Computed values

[transition-state theory on optB88-vdW//r2SCAN+rVV10] bare W(110), reaction HfCp(NMe2)3 → C11H22HfN3* + H* (by C-H scission; HfCp(NMe2)3 = (cyclopentadienyl)tris(dimethylamido)hafnium) at a full inhibitor layer of benzotriazole (bound by benzotriazole → C6H5N3*; 2.0 per nm²), less one molecule per cell,, 1.48 nm² cell, gas at 10 Pa (remark: not checked against measurements; assumes that the H is carried off; with estimated vibrations): lg(r_net / s⁻¹) per site, competing pathways excluded, T = 150 °C = 1.9, lg(r_net / s⁻¹) per site, competing pathways excluded, T = 250 °C = 3.6, lg(r_net / s⁻¹) per site, competing pathways excluded, T = 350 °C = 2.3
[r2SCAN+rVV10] α-cristobalite SiO2(101) with 4.9 single silanols per nm², gain peak (mostly the O-H stretch of hydrogen-bonded OH bonded to Si; the higher in wavenumber of 2 such) in the infrared difference spectrum (after less before, reacting groups only, field normal to the surface, 20 cm-1 line width) of the step O-H* + HfCp(NMe2)3 → O-Hf(C5H5)(NMe2)2* + HNMe2, 1.6 nm² cell (remark: not checked against measurements; the product may have lower forms): IR intensity gain per cell, expressed as a single line of equal peak height = 17 km/mol
[TASK] an O vacancy near the interface of amorphous HfO2 on amorphous InGaZn4O7, 4.0 Å into the amorphous InGaZn4O7 from interface 2, at a site bonded to 1 Ga + 2 Zn (remark: one site in one model; includes a wider rearrangement of the stack; not converged with the cell's size; a lower structure may be missing; the same calculation in HSE06 missed its lab check): spacing of the (q/q−1) and (q+1/q) charge transition levels, U_eff = ε(q/q−1) − ε(q+1/q), at q = +1 = -0.56 eV
[RPBE//rev-vdW-DF2] atomic hydrogen adsorbed on ruthenium (0001) with oxygen preadsorbed at 7.9 atoms/nm², 1.02 nm² cell (remark: the same calculation in rev-vdW-DF2 missed its lab check on clean surfaces): E_form (ref. H2(g)) = -0.09 eV, ΔΔE_ads vs. clean surface (positive = weaker binding) = 0.39 eV
[transition-state theory on HSE06-D3(BJ)//r2SCAN+rVV10] amorphous Ta2O5 with 4.7 OH per nm², reaction O-H* + HfCp(NMe2)3 → O-Hf(C5H5)(NMe2)2* + HNMe2 (HfCp(NMe2)3 = (cyclopentadienyl)tris(dimethylamido)hafnium), 1.27 nm² cell, gas at 10 Pa (remark: r2SCAN+rVV10 missed its lab check on sticking probabilities; an upper limit; no saddle was found; one patch of a glass that a learned potential made; the slab has a lower form): log10 of the probability of reaction per gas-surface collision at 250 °C = 0.0
[LDA on rescaled PBEsol geometries] RuAl (Pm-3m), (2 2 -1) surface, unreconstructed, vicinal to (110), lowest-energy edge termination in PBEsol at midway chemical potentials, whose least coordinated atom is Al with 7 neighbours, with 0.5 more Al atoms per period than the crystal and its terraces would have (remark: not checked against measurements): work function Φ = 4.82 eV
[harmonic transition-state theory on RPBE//rev-vdW-DF2] the reaction HCl* → Cl* + H* on Si-terminated C49-TiSi2(021) (axes a < c < b): log10 of the rate constant of the forward reaction in s⁻¹ at 200 °C = 10.4, log10 of the rate constant of the forward reaction in s⁻¹ at 300 °C = 10.6, log10 of the rate constant of the forward reaction in s⁻¹ at 400 °C = 10.8, log10 of the reverse rate constant in s⁻¹ at 300 °C, per site at unit coverages = 0.7, log10 γ at 300 °C, γ = reaction probability per gas-surface collision = -3.7
[LAK on r2SCAN geometries] InGaZnO4 in the amorphous state, In atom (neighbours O at 2.13, 2.14, 2.19, 2.27, 2.30 and 2.34 Å; nearest metal Zn at 3.09 Å; 4.17 Å from the defect) at interstitial H (charge 0; as H on metal; nearest metals Zn at 1.6 Å, In at 2.0 Å, Zn at 2.5 Å, Zn at 2.7 Å and Ga at 3.0 Å) (remark: a learned potential made the glass; the structure isn't a minimum in HSE06; the isotropic part lacks core polarization; this form is never the stable one in HSE06): isotropic part of the ¹¹⁵In hyperfine tensor = -22.5 MHz, smallest-magnitude eigenvalue of the In-115 hyperfine matrix = -21.4 MHz, principal value of A(¹¹⁵In) with the second-largest magnitude = -22.7 MHz, ¹¹⁵In A-tensor principal value (largest by absolute value) = -23.5 MHz
[transition-state theory on HSE06-D3(BJ)//r2SCAN+rVV10] Si(111), with one CH3 on each top Si atom, etch step (*Si)3Si(CH3) + HF(g) + H2O(g) → (*Si)2SiF(CH3) + *SiH + H2O(g) (HF breaking the Si-Si back bond, with H2O as the proton's relay), 1.15 nm² cell (remark: r2SCAN+rVV10 missed its lab check on barriers): common logarithm of the rate coefficient in s⁻¹ for crossing the barrier from the adsorbed state at 25 °C = -45.4, common logarithm of the rate coefficient in s⁻¹ for crossing the barrier from the adsorbed state at 250 °C = -21.9, common logarithm of the rate coefficient in s⁻¹ for crossing the barrier from the adsorbed state at 600 °C = -9.4
[PBE0-D3(BJ)//ωB97X-D3(BJ)] gaseous Ta(NEt)Br3, name: tribromo(ethylimido)tantalum (remark: not checked against measurements): IP_vert = 9.30 eV, adiabatic IE = 8.87 eV, vertical electron affinity (VEA) = 1.00 eV, AEA = 1.31 eV, vertical detachment energy of the anion = 1.78 eV
[B2GP-PLYP-D3(BJ)//ωB97X-D3(BJ)] gas-phase dissociation TiCp(OMe)2 → TiCp(OMe) + OCH3 (remark: not checked against measurements): bond strength (BDE, 0 K) = 4.48 eV
[r2SCAN+rVV10//rev-vdW-DF2] reaction SiI4* → SiI3* + I* on Si-terminated ZrSi2(021) (axes c < a < b) (remark: not checked against measurements): ΔE_rxn (species adsorbed separately) = -1.39 eV
[r2SCAN+rVV10] coincidence interface of Cu(111) with O-terminated α-quartz SiO2(0001), matched at 4:1 surface cells, rotated by 0°, SiO2 strained by 2.8% and 2.8% (remark: the same calculation in r2SCAN missed its lab check; an idealized interface; the bare oxygen-rich face may have a lower form; the clean interface may be only metastable): W_ad = 4.09 J/m2, W_sep, each face keeping its interfacial atoms = 4.60 J/m2
[PBEsol + Boltzmann transport with a constant mean free path] Ba5Ga5Sn (P-6m2), r2SCAN structure (remark: the same calculation in r2SCAN missed its lab check; may not be converged): apparent carrier concentration from the magnitude of the mean Hall coefficient at 295 K = 0.583 ×10²² cm⁻³, carrier Hall mobility normalised to a mean free path of 1 nm at 295 K = 2.85 cm2/V·s
[rev-vdW-DF2] an adatom of K on free-standing monolayer InSe (remark: a shallow level, mostly set by the cell's size; depends on the cell's size; such values missed their lab check): transition level ε(+1/0) measured from the VBM = 1.13 eV, transition level ε(+1/0) measured down from the CBM = 0.33 eV, Fermi-level position of the +1/0 charge-state transition, with the vacuum level as zero = -5.03 eV
[PBEsol on r2SCAN geometries] V_Ta in a-TaN, mean over sites (remark: not checked against measurements; a learned potential made the glass; sites were chosen for an easy hop of the host's atom): formation energy referenced to bulk Ta = 2.39 eV
[hybrid DFT (HSE06)] argutite (GeO2), vacancy-assisted diffusion of substitutional Ti on Ge sites, path: the lowest for long-range travel along one line, charge -4 (remark: a rival form or path lies close; not checked against measurements): migration volume ΔV_m = ∂E_m/∂P = 3.3 Å3, dE_m/dε for in-plane biaxial strain, (001) plane (ε > 0 in tension) = -54 meV/%, (∂E_m/∂ε)_min over orientations, uniaxial stress along [100], tension positive = -126 meV/%, max. dE_m/dε over orientations (uniaxial stress ∥ [100], tensile ε > 0) = 97 meV/%
[r2SCAN + Boltzmann transport with a constant mean free path] Ti3O (No. 149), r2SCAN structure (remark: not checked against measurements): three-axis-averaged transverse orbital Δρ/ρ(0) at Bℓ = 100 T nm (ℓ the mean free path) = 1.8 %, three-axis-averaged transverse orbital Δρ/ρ(0) at Bℓ = 1000 T nm (ℓ the mean free path) = 38 %, relative resistivity change from orbital motion in a longitudinal magnetic field, averaged over three axes at Bℓ = 100 T nm = 0.88 %, relative resistivity change from orbital motion in a longitudinal magnetic field, averaged over three axes at Bℓ = 1000 T nm = 14 %
[hybrid DFT (HSE06)] tetragonal rutile SnO2, K at the Sn position (remark: the host's gap may be too narrow): transition level ε(+1/0) measured from the VBM = 0.60 eV, transition level ε(+1/0) measured down from the CBM = 2.26 eV, transition level ε(0/-1) measured from the VBM = 1.19 eV, transition level ε(0/-1) measured down from the CBM = 1.67 eV, transition level ε(-1/-2) measured from the VBM = 1.47 eV, transition level ε(-1/-2) measured down from the CBM = 1.39 eV
[r2SCAN on r2SCAN+rVV10 geometries] bare Co(0001), surface Co atom (bonded to 9 Co, and to Cl of the adsorbate; 0.1 Å above the adsorbate-free surface's top heavy atom; one of 6 alike) beside reacted AlCl3 (split into AlCl (on Co) and 2 × Cl (on Co)), coverage 1.19 per nm² (remark: other products may be lower): atoms-in-molecules (AIM) charge on Co in the ground state = 0.13 e, QTAIM charge of Co in the presence of the core hole, including the hole's charge = 0.01 e, m_spin at the Co site (ground state) = 1.86 μB, local spin magnetic moment on Co in the core-hole state = 0.53 μB
[B2GP-PLYP-D3(BJ)//ωB97X-D3(BJ)] the gas-phase dissociative ionization e⁻ + GaMe2(OiPr) → GaMe2⁺ + OiPr + 2 e⁻ (remark: not checked against measurements): thermodynamic threshold energy at 0 K = 10.10 eV
[DFT (r2SCAN)] polar orthorhombic (Pca21) HfO2 with N on 3.12% of the anion sites and compensating vacancies on 1.56% of the O sites, (111) film at 0% biaxial strain, Hf32O61N2 cell, single domain, axis 1 the long one and 3 along the polarization as counted from fluorite (remark: not checked against measurements): elastic stiffness C11 = 386 GPa, elastic stiffness C22 = 409 GPa, elastic stiffness C33 = 415 GPa, elastic stiffness C23 = 135 GPa, elastic stiffness C13 = 113 GPa, elastic stiffness C12 = 147 GPa
[DFT (r2SCAN)] wurtzite Al0.75Sc0.25N with Y on 8.33% of the cation sites, stress-free, one quasi-random Al32Sc12Y4N48 cell: static dielectric constant perpendicular to c at fixed strain = 9.75, static dielectric constant along c at fixed strain = 13.32
[r2SCAN+rVV10] a Si dangling bond (backed by three O) near the interface of SiO2 on Si(001) (model 2), 2.6 Å into the amorphous SiO2 from interface 1, total charge 0, reaction: Si-H + H2O → Si-OH + H2 (remark: one path at one site in one model; the products have a lower arrangement; not checked against measurements): E_a,rev = 2.58 eV, energy of reaction (final minus initial state) = -0.79 eV